ordered Cd0.5Zn0.5Mn2O4 (F222), +3% biaxial strain in the (001) plane; MACE-MPA-0 (machine-learned potential) (remark: doubtful); E_strain: 11.31 meV per atom; mean biaxial stress (tension positive): 4.845 GPa